Ba₂Al₄Si₃As in P4̄m2, #115 | PBEsol | bulk modulus: 63 GPa
ZnHfN2 in I-42d | HSE06 | calculated band gap: 3.10 eV
AlB4N5 in I-4, +4.5% biaxial strain in the (001) plane, other dimensions held | DSH | calculated smallest direct gap: 6.985 eV
WS3 in P21/c | r²SCAN | calculated smallest direct gap: 1.102 eV
NbReSe₂Te₂ in P3m1, #156 | optB88-vdW | volume: 24.3 Å³ per atom
magnesium zirconium trioxide (MgZrO₃) in R3̄, #148 | r²SCAN | volume: 11.6 Å³ per atom
V₆PdSb in Pm3̄, #200 | LDA | density of states within about 0.2 eV of the Fermi level: 1.813 states/eV per atom | largest spin moment on one atom: 0.000 μB
RbK₂NaCl₄ in P2/m, #10 | r²SCAN | mean electron mass: 0.44 electron masses
Mg₂CoAl₃ in P6₃/mmc, #194 | PET-OMat-S (machine-learned potential) | elastic constant C44: 52.33 GPa | Poisson's ratio (Hill average): 0.257 | longitudinal speed of sound in a polycrystal: 6.815 km/s | transverse speed of sound in a polycrystal: 3.900 km/s | elastic Debye temperature: 509.1 K
InAl₂P₃ in Imm2, #44, at p = 3 GPa | DD-RSH-CAM | calculated band gap: 2.23 eV
Cu₂ZnCl₄ in P4̄2m, #111 | LDA | elastic constant C33: 43.82 GPa | elastic constant C44: 18.77 GPa | highest zone-centre vibration of the computed cell: 299.2 cm⁻¹ | Poisson's ratio (Hill average): 0.366 | longitudinal speed of sound in a polycrystal: 3.566 km/s | transverse speed of sound in a polycrystal: 1.640 km/s
SrScIn in P4/nmm | PBEsol | elastic constant C33: 53.74 GPa | elastic constant C44: 17.70 GPa | Drude plasma energy (mean over directions): 1.545 eV | Drude plasma energy (in the basal plane): 1.556 eV | Drude plasma energy (along c): 1.522 eV | resistivity times mean free path, ρλ (mean over directions): 53.80 10⁻¹⁶ Ω m²